Calculated properties

double perovskite TiLa₂MgO₆, at 9 gigapascals | DFT-PBE | maximum first-shell bond length around oxygen: 2.041 angstrom | relative volume variation: -5.460 %
Al₃GaMg₂O₈ [No. 8], -1.2% uniaxial deformation along [010] | DFT-PBEsol | maximum first-shell bond length around oxygen: 2.073 angstrom | mean lateral strain ε_lat: 0.455 %